First-principles data

1. a single Cu adatom on bare hexagonal La2O3(0001), unreacted with the surface: GGA-PBEsol (remark: the same calculation in r2SCAN+rVV10 missed its lab check) adatom binding energy E<sub>b</sub>, free-atom reference (positive = bound) 1.25 eV
2. monoclinic HfO2 (space group P21/c), P on O's site, on the O site with 3 Hf neighbours at a mean 2.08 Å, net spin 0 μB at charge +7 and 1 μB at charge +6: r²SCAN (remark: it has rearranged away from the named sites; one charge is never the lowest (negative U); an unsure charge correction; such values missed their lab check) E<sub>rel</sub> (q = +7, from the q = +6 geometry) 2.27 eV, Huang–Rhys factor S for relaxation in charge state +7 from the geometry of charge state +6 61, effective vibrational energy ħΩ of the charge +7 state along the +7/+6 configuration coordinate 34 meV, E<sub>rel</sub> (q = +6, from the q = +7 geometry) 1.47 eV, Huang–Rhys factor S for relaxation in charge state +6 from the geometry of charge state +7 34, effective vibrational energy ħΩ of the charge +6 state along the +7/+6 configuration coordinate 39 meV
3. Fe dopant on the Ga sublattice at the (10-10)-plane 180° domain wall in wurtzite GaN, zigzag inversion domain boundary (IDB*), charge state q = 0, one defect per 99 Å² of wall: PBEsol on r2SCAN+rVV10 geometries (remark: not checked against measurements) binding energy between defect and domain wall, E<sub>b</sub> > 0 for attraction 0.076 eV, absolute value of the defect energy difference between the two domains 0.000 eV
4. Si₂Ge-back-bonded Ge dangling bond near the interface of SiO<sub>2</sub> with strain-free Si<sub>0.5</sub>Ge<sub>0.5</sub>(001), depth in Si<sub>0.5</sub>Ge<sub>0.5</sub> = 0.9 Å, relative to interface 1: TASK (remark: one site in one model; the same calculation in HSE06 failed its lab check on Si and SiC) effective correlation energy U_eff at charge state 0 0.83 eV